{"formula": "KNaMgF4", "sg": "#107", "case": "-1.2% biaxial strain parallel to (001)", "xc": "revPBE+D3(BJ)", "remark": "doubtful", "hole effective mass (harmonic mean over directions) [mₑ]": 4.034}
{"formula": "Ba2SrTi3O9", "sg": "#65", "case": "-1.2% axial strain in the [010] direction", "xc": "PBE", "remark": "doubtful", "hole effective mass (harmonic mean over directions) [mₑ]": 1.162}
{"formula": "Cd3SeTe2", "sg": "#44", "case": "+1.5% biaxial strain parallel to (010)", "xc": "PBEsol", "hole effective mass (harmonic mean over directions) [mₑ]": 0.136, "strain energy Es [meV/atom]": 2.982, "mean in-plane stress (negative in compression) [GPa]": 1.068}
{"formula": "ordered Ga0.5Al0.5N", "sg": "#26", "xc": "PBEsol", "hole effective mass (harmonic mean over directions) [mₑ]": 0.605}
{"formula": "LaAgHf2O6", "sg": "#123", "xc": "PBE", "remark": "doubtful", "hole effective mass (harmonic mean over directions) [mₑ]": 1.753}
{"formula": "ordered Hf0.5Zr0.5MoO4", "sg": "#10", "xc": "PBE", "remark": "doubtful", "hole effective mass (harmonic mean over directions) [mₑ]": 1.333, "max. atomic spin moment ms [Bohr magnetons]": 1.248}
{"formula": "ordered In0.4Ga0.6N", "sg": "#5", "xc": "PBEsol", "hole effective mass (harmonic mean over directions) [mₑ]": 0.200}
{"formula": "Li2SiO3", "sg": "Cmc21", "case": "-2.4% biaxial strain in the (100) plane, other dimensions held", "xc": "LDA", "remark": "doubtful", "hole effective mass (harmonic mean over directions) [mₑ]": 2.142}
{"formula": "ordered Ge1.5Si1.5N4", "sg": "#174", "case": "+2% biaxial strain in (0001), no Poisson relaxation", "xc": "PBEsol", "remark": "doubtful", "hole effective mass (harmonic mean over directions) [mₑ]": 2.543, "strain energy Es [meV/atom]": 13.74}
{"formula": "RbAgIn2Br8", "sg": "#2", "xc": "GLLB-SC", "remark": "doubtful", "hole effective mass (harmonic mean over directions) [mₑ]": 1.670}
{"formula": "In5Al3N8", "sg": "C2/m", "case": "-0.5% biaxial strain in the (010) plane", "xc": "SCAN", "hole effective mass (harmonic mean over directions) [mₑ]": 0.686}
{"formula": "orthorhombic MgGeN2", "sg": "#33", "case": "+3% axial strain in the [010] direction", "xc": "GLLB-SC", "hole effective mass (harmonic mean over directions) [mₑ]": 0.662}
{"formula": "FeGa3", "sg": "#136", "xc": "r2SCAN", "hole effective mass (harmonic mean over directions) [mₑ]": 1.452}
{"formula": "NaLaGe2O6", "sg": "#121", "xc": "WC", "remark": "doubtful", "hole effective mass (harmonic mean over directions) [mₑ]": 1.971}
{"formula": "ordered In0.75Ga0.25Se", "sg": "#8", "xc": "PBE+D3(BJ)", "hole effective mass (harmonic mean over directions) [mₑ]": 0.114}
{"formula": "Sc3GaO6", "sg": "#146", "case": "under 20 GPa", "xc": "r²SCAN+D3(BJ)-ATM", "hole effective mass (harmonic mean over directions) [mₑ]": 1.077}
{"formula": "Ge5Si9", "sg": "#160", "xc": "PBEsol", "hole effective mass (harmonic mean over directions) [mₑ]": 0.165}
{"formula": "InBAl2N4", "sg": "#156", "xc": "PBE", "hole effective mass (harmonic mean over directions) [mₑ]": 0.674}
{"formula": "W2Se3S", "case": "sheet, +2.4% biaxial strain in its plane", "xc": "PBE", "hole effective mass (harmonic mean over directions) [mₑ]": 2.151, "strain energy Es [meV/atom]": 15.68, "mean normal membrane stress (tension positive) [N/m]": 3.265}
{"formula": "PbSbAsO6", "sg": "#163", "case": "+2.4% biaxial strain parallel to (0001)", "xc": "LDA", "hole effective mass (harmonic mean over directions) [mₑ]": 0.667, "strain energy Es [meV/atom]": 13.91, "mean in-plane stress (negative in compression) [GPa]": 6.885}
{"formula": "ScTaO4", "sg": "Cmc21", "xc": "LDA", "remark": "doubtful", "hole effective mass (harmonic mean over directions) [mₑ]": 1.960}
{"formula": "ordered Ge0.125Si0.875C", "sg": "#160", "case": "uniaxial strain ∥ [0001]: -3%, transverse dimensions constant", "xc": "PBE", "hole effective mass (harmonic mean over directions) [mₑ]": 0.594, "strain energy Es [meV/atom]": 16.36, "uniaxial normal stress (compression negative) [GPa]": -16.55}
{"formula": "Cs2S3", "sg": "#36", "xc": "GLLB-SC", "hole effective mass (harmonic mean over directions) [mₑ]": 4.436}
{"formula": "ordered Cd0.75Hg0.25Se0.5Te0.5", "sg": "#25", "xc": "PBE+D3", "remark": "doubtful: the gap is so narrow that the bands may be inverted", "hole effective mass (harmonic mean over directions) [mₑ]": 0.066}
{"formula": "Hf3ZrO8", "sg": "P1", "case": "+4.5% shear strain between [010] and [001]", "xc": "r2SCAN", "remark": "doubtful", "hole effective mass (harmonic mean over directions) [mₑ]": 2.677}
{"formula": "RbI", "sg": "#221", "case": "fixed CsI cell", "xc": "GLLB-SC", "hole effective mass (harmonic mean over directions) [mₑ]": 1.249}
{"formula": "ordered AlAs0.75Sb0.25", "sg": "#38", "xc": "PBE", "hole effective mass (harmonic mean over directions) [mₑ]": 0.212, "arithmetic mean of the Voigt and Reuss shear moduli [GPa]": 36.22, "E_Hill [GPa]": 90.84, "Poisson's ratio (Voigt–Reuss–Hill average)": 0.254, "Vickers hardness predicted by an empirical model [GPa]": 5.469}
{"formula": "YScIn2N4", "sg": "R-3m", "xc": "LDA", "hole effective mass (harmonic mean over directions) [mₑ]": 0.595}
{"formula": "CaCN2", "sg": "#166", "case": "+1% biaxial strain parallel to (0001)", "xc": "PBEsol", "hole effective mass (harmonic mean over directions) [mₑ]": 0.830, "strain energy Es [meV/atom]": 0.958, "mean in-plane stress (negative in compression) [GPa]": 1.097}
{"formula": "ordered Sn0.5Ge0.5Se", "case": "free-standing 2D crystal, ε_biax = +3.6% in plane", "xc": "GLLB-SC", "hole effective mass (harmonic mean over directions) [mₑ]": 0.496}
{"formula": "CdI2-type MgI2", "sg": "#164", "xc": "LDA", "hole effective mass (harmonic mean over directions) [mₑ]": 0.500}
{"formula": "Pb2ZrSnO6", "sg": "#25", "case": "-0.75% axial strain in the [100] direction", "xc": "mBJ", "hole effective mass (harmonic mean over directions) [mₑ]": 0.999}